First-principles data

Q: What does r2SCAN+rVV10 give for Ca2O(O2) (P2/c)?
A: The net magnetic moment μ is 0.00 Bohr magnetons per atom.

Task: estimate the DFT-r2SCAN result for Ca2Li10O7 (#164).
Answer: net magnetic moment μ 0.00 Bohr magnetons per atom